[PBEsol] α-cristobalite SiO2(101) with 4.9 single silanols per nm², band of the skeletal bend at N bonded to two C and Si (mixed with the rock of CH3 bonded to C; one mode per cell) at the reacting site after the step O-SiMe3* + SiH2(NEt2)2 → O-SiH2(NEt2)* + SiMe3(NEt2) (earlier: SiMe3(NMe2) binds at O-H and loses NMe2 as HNMe2), 1.6 nm² cell (remark: not checked against measurements; the product may have lower forms; less sure, as it couples to atoms that were held; rough, from few k-points): total in-plane IR intensity per cell (both components added) = 25 km/mol
[PBEsol] clean Ge(100)-p(2×2) with buckled dimers, band of the antisymmetric C-H stretch of CH3 bonded to N (the higher in wavenumber of 2 such; 6 modes per cell) at the reacting site after the step Hf(NEtMe)4 → Hf(NEtMe)3* + NEtMe*, 1.3 nm² cell (remark: not checked against measurements; another conformer than in r2SCAN+rVV10; the product may have lower forms; rough, from few k-points): total in-plane IR intensity per cell (both components added) = 69 km/mol
[rev-vdW-DF2] bare Ir(111), band of the bend of CH bonded to two C and Ir (mixed with the C-C stretch of CH bonded to two C and Ir; skeletal bend at CH bonded to two C and Ir; the 5th highest in wavenumber of 6 such; one mode per cell) at the reacting site after the step Pt(MeCp)Me3 → Pt(MeCp)Me2* + Me*, 1.0 nm² cell (remark: not checked against measurements; other bonds also changed, which the equation doesn't show; the product may have lower forms): infrared intensity I⊥ (per cell, field perpendicular to the surface plane) = 0.6 km/mol
[r²SCAN+rVV10] hydroxyl-covered (0001) facet of hexagonal-phase La2O3 (10.0 OH/nm²), band of the O-H stretch of OH bonded to three La (the lower in wavenumber of 2 such; one mode per cell) at the reacting site before the step O-H* + O-HfCl3* → (O)2HfCl2* + HCl (earlier: HfCl4 binds at O-H and loses Cl as HCl), 1.2 nm² cell (remark: not checked against measurements; one of several forms of this termination): infrared intensity I⊥ (per cell, field perpendicular to the surface plane) = 18 km/mol